Simulation summary

Formula & Symmetry & System & Functional & Result \\
\hline
orthorhombic Ti$_{3}$Ge$_{2}$O$_{10}$ & Cmm2 & - & hybrid DFT (HSE06) & formation energy from the elements -2.56 eV atom⁻¹ \\
CaLaTiMoO6 & P21 & - & r2SCAN+U & bulk elastic modulus 178 GPa \\
Ni2HfTe2 & Pnma & - & DFT (r2SCAN) & shear elastic modulus 19 GPa; modulus of elasticity 47 GPa \\
(1 0 0)-oriented orthorhombic ScRh$_{3}$Ga$_{2}$ surface & Cmmm & - & DFT (r2SCAN) & work function 4.44 eV \\
TlBa2NbO6 & I4/m & (001) surface & DFT (r2SCAN) & surface formation energy 1.01 J/m2 \\
Ba3Mg2Cd3 & P63/mcm & - & r2SCAN, from the optical spectrum & plasma frequency ω$_{p}$ of the free electrons 2.32 eV \\
LuInN2 & R-3m & - & r2SCAN+rVV10 & density 10.25 g/cc; E$_{hull}$ (compound itself excluded from the hull) 76 meV/atom; cohesive energy E$_{c}$ 5.28 eV atom⁻¹ \\
(1 0 0)-oriented cubic KTaSb$_{2}$O$_{6}$ surface & Pa$\bar{3}$ & - & r2SCAN+U & ionization potential (IP) 4.89 eV \\